First-principles data

Q: What does HSE06 (relaxed in HSE06) + transition-state theory with r2SCAN prefactors give for H interstitial in amorphous In-La-O (In:La = 5:1) (mean of the values at the individual sites) (remark: a learned potential made the glass; not checked against measurements; a larger cell would probably lower r2SCAN's barrier at some sites)?
A: The log10 of the lowest-barrier hop's rate per second (charge -1, from H on metal to a hydroxyl, at 100 °C) is -0.7, the log10 of the lowest-barrier hop's rate per second (charge -1, from H on metal to a hydroxyl, at 250 °C) is 3.2 and the log10 of the lowest-barrier hop's rate per second (charge -1, from H on metal to a hydroxyl, at 400 °C) is 5.4.

Q: What does PBEsol on r2SCAN geometries give for the recoil ejection of Ru from the surface of (0001) surface of ruthenium, initially bare, with 5.3 oxygen atoms added per square nanometer (Ru launched straight out along the surface normal, 9×Ru-Ru + 2×Ru-O bonds, 1.21 Å under the highest atom, A = 0.76 nm², T = 0 K) (remark: the same calculation in r2SCAN missed its lab check on differences between elements' cohesive energies)?
A: The frozen-atom removal energy (to take neutral Ru far away with every atom frozen) is 10.41 eV.

Task: estimate the HSE06//r2SCAN+rVV10 result for the reaction HBr(g) → HBr(surface, split or whole) on initially bare monoclinic WO3(001), after adsorbing 0.9 HBr per nm² (1.08 nm² cell) (remark: not checked against measurements).
Answer: mean reaction energy (from zero up to this coverage) -0.29 eV

Q: What does HSE06 give for an O vacancy near the interface of HfO2/SiO2 on Si(110) (4.8 Å into the amorphous HfO2 from interface 2, the first interface of SiO2 with HfO2, total charge +1, reaction: H in the O vacancy → the vacancy + H on a nearby anion) (remark: one path at one site in one model; the products have a lower arrangement; not checked against measurements)?
A: The reverse barrier is 0.26 eV and the reaction energy (final less initial state) is 2.54 eV.

Task: estimate the RPBE on rescaled r2SCAN geometries result for an isolated [0001] wire in vacuum, 0.62 nm in diameter, of Al3Pt2 (space group P-3m1) (10-atom Al6Pt4 repeat unit) (remark: this method missed its lab check on elements' work functions; counted from a Fermi level inside its gap).
Answer: work function 4.25 eV

Q: What does r²SCAN give for tetragonal (P42/nmc) Hf0.5Zr0.5O2 with Sc on 3.12% of the cation sites and H on 1.56% of the anion sites (stress-free, one quasi-random Zr16Hf15ScO63H cell) (remark: not checked against measurements)?
A: The calculated band gap (counting any defect levels) is 4.63 eV.

Task: estimate the HSE06 on r2SCAN geometries result for Ar interstitial at the perfect screw (0°) dislocation in Si (space group Fd-3m) (Burgers vector 1/2⟨110⟩, line along ⟨110⟩, core structure: glide set, reconstructed with a double period, one defect per 15.4 Å of line) (remark: the same calculation in r2SCAN missed its lab check; the core shifts or is rebuilt, so it depends on the defects' spacing).
Answer: binding energy to the dislocation (positive if they attract, Fermi level 0.22 eV above the valence band) 5.34 eV and binding energy to the dislocation (positive if they attract, Fermi level 0.95 eV above the valence band) 5.41 eV

Q: What does rev-vdW-DF2 give for the reaction chd* → cyclo[CH2CHCHCHCHCH]* + H* on Mo(110) precovered with 8.0 Cl per nm² (1.12 nm² cell, chd: 1,3-cyclohexadiene) (remark: the barrier may be too low, as DFT didn't follow the whole path)?
A: The C-H distance in the transition state (breaking bond) is 1.72 Å, the magnitude of the transition state's imaginary frequency (rigid slab) is 1075 cm-1, the net Bader charge on the adsorbate in the transition state is 0.00 e and the zero-point correction to the forward barrier is -0.19 eV.

Q: What does PBEsol give for Y-doped zinc-blende Zn0.67Mg0.33O (12.5% of cation sites) with 6.25% compensating cation vacancies (0 GPa, Zn23Mg16Y6O48 quasirandom supercell, single configuration) (remark: not checked against measurements)?
A: The energy relative to the wurtzite phase is 31.0 meV per formula unit.

Task: estimate the PBEsol result for an isolated F adatom on Rh(111).
Answer: distance to the nearest Rh atom (at the easiest hop's saddle) 2.18 Å, height above the clean surface's outermost atom (at the easiest hop's saddle) 1.66 Å, Bader charge (at the easiest hop's saddle) -0.60 e and magnitude of its Hirshfeld spin moment (at the easiest hop's saddle) 0.00 μB

Task: estimate the RPBE//rev-vdW-DF2 result for NiI2 adsorbed on Ni/Si-terminated NiSi(010) (axes b < a < c) (remark: the same calculation in rev-vdW-DF2 missed its lab check on binding energies).
Answer: harmonic free energy of adsorption at 10 Pa (200 °C) -1.61 eV, harmonic free energy of adsorption at 10 Pa (300 °C) -1.34 eV and harmonic free energy of adsorption at 10 Pa (400 °C) -1.06 eV

Q: What does RPBE//rev-vdW-DF2 give for the reaction TiCpCl3* → TiCl3* + (Cp)* on Al-terminated Al3Ti(110) precovered with 7.1 CH3 per nm² (1.4 nm² cell) (remark: the layer has a lower arrangement that the search missed; the program warned about an electronic state; the layer rearranges into a lower form than its reference; the search may have missed a lower arrangement of the layer; the layer is metastable; only an estimate, as no saddle converged)?
A: The energy of the transition state relative to the gas-phase reactant is 5.31 eV.

Q: What does HSE06 on r2SCAN geometries give for a Ga atom (bonded to 4 O at 1.81 to 1.87 Å) in amorphous Ga-Zn mixed oxide with a molar Ga-to-Zn ratio of 5:1 (undefected host, quenched structure no. 8) (remark: such values missed their lab check; a learned potential made the glass)?
A: The quadrupole coupling C_Q of ⁷¹Ga is 12.6 MHz.

Task: estimate the r²SCAN result for manganese diffusing by the vacancy mechanism in HfC (space group Fm-3m) (C-site substitutional–vacancy pair, vacancy also on the C site) (remark: not checked against measurements).
Answer: solute-vacancy binding energy (positive if they attract) 0.22 eV

Q: What does PBEsol ΔSCF on r2SCAN+rVV10 geometries give for an O atom (bonded to 3 Ta of the surface; one of 3 alike) of reacted RuO4 (split into ORu (on Ta) and 3 × O (on Ta)) on clean Ta(110) surface (at a coverage of 0.81/nm²) (remark: not checked against measurements; other products may be lower)?
A: The core-level O 1s binding-energy shift (relative to O bonded to Ru in gaseous RuO4, after adding the adsorbate-free surface's work function) is -3.78 eV.

Task: estimate the r2SCAN+rVV10 result for an MFM capacitor at V = 0 (film: Pca21 Hf0.5Zr0.5O2 (111), both electrodes: Ru (0001)) (6 cation planes thick, ordered alloy, hcp Ru strained to fit the film, abrupt single-domain model, polarization counted from cubic fluorite, with Mo in place of all the outermost cations and 1 O added for each outermost cation at its top interface, at the top electrode) (remark: this method missed its lab check; rough, as the potential in the film isn't linear; includes any change in the interface's bonding).
Answer: change in the electron barrier on polarization switching (pointing away from the electrode minus toward it) 0.16 eV and effective screening length 0.021 Å